First-principles data

Calculations on Al at the fcc Cu Σ19(331)[1-10] symmetric tilt grain boundary (lowest-energy site, one solute atom per 1.11 nm²) with r²SCAN yield a shortest Al-Cu distance from the solute of 2.54 Å, an Al solute charge from Bader analysis of 1.58 e and a Voronoi volume of the Al solute of 12.4 Å³.